First-principles data

atomic chlorine adsorbed on Al-terminated NiAl(100) / optB88-vdW//rev-vdW-DF2 (remark: the same calculation in rev-vdW-DF2 missed its lab check) / adsorption energy (negative if bound): -4.31 eV / formation energy (against HCl(g) and H2(g)): -2.11 eV
Si vacancy near the interface in a HfO₂/SiO₂/Si(001) stack, site coordinated to 4 Si in the Si layer, 3.0 Å below its upper (001) interface with SiO₂ (interface 1) / HSE06 hybrid DFT (remark: one site in one model; a nearby site is lower; a lower state of another sort isn't counted; this method missed its lab check) / transition level above valence band of Si (0/-1): 0.62 eV / transition level below conduction band of Si (0/-1): 0.51 eV / transition level above valence band of amorphous SiO2 (0/-1): 4.58 eV / transition level below conduction band of amorphous SiO2 (0/-1): 2.89 eV / transition level above valence band of amorphous HfO2 (0/-1): 3.82 eV / transition level below conduction band of amorphous HfO2 (0/-1): 1.73 eV